Calculated properties

HSEsol gives the ordered Mg0.2Zn0.8Se(100) surface [I-4] (d_slab = 13.5 Å) a computed Eg^dir of 2.033 eV.
MACE-MPA-0+D3(BJ) (machine-learned potential) gives Al3InGa6P10 [P1] a speed of sound (longitudinal, polycrystalline) of 6.199 km s⁻¹, a transverse sound velocity vt of the polycrystalline aggregate of 3.317 km s⁻¹ and a Debye temperature (elastic) of 401.2 K.
r2SCAN gives the (110) surface of Mg5Sc4 [I4/mmm] (13.3 Å film) a DOS near EF (about ±0.2 eV) of 1.134 states/eV per atom.
PBEsol predicts that IrRuRh4Ni2Al8 [Imm2] has a formation energy of -0.9 eV atom⁻¹.
r2SCAN gives Li2CaAg2P2 [R-3m] a formation energy of -0.7 eV atom⁻¹.
HSE12 gives the LaYSbO2(100) surface [I4mm] (d_slab = 5.9 Å) a workfunction of 3.0 eV.
r2SCAN predicts that Mg3Pt12Ge [P4/mmm] has a DOS near EF (about ±0.4 eV) of 0.666 states/eV per atom.
r2SCAN predicts that a neutral vacancy on the In sublattice in AuAgIn [I4mm] (27 atoms per supercell) has a DOS near EF (about ±0.4 eV) of 0.307 states/eV per atom.
HSE06 gives a (10-11) thin film of LaCu2P2 (ca. 12 Å thick, in the ordered crystal's own setting, outermost La sites occupied by Zr) a computed E_gap of 0.0 eV.
r2SCAN gives the TiHf2NbO8(100) surface [Cmmm] (d_slab = 10.1 Å) a magnetization M of 0.1 μ_B/atom.
PET-OMat-S (machine-learned potential) predicts that RuRhNi2Cu8 [I4/mmm] has a formation energy of 0.1 eV atom⁻¹.
PBEsol+SOC predicts that Ni4Zn [R-3m] (remark: doubtful) has a magnetization M of 0.4 μ_B/atom.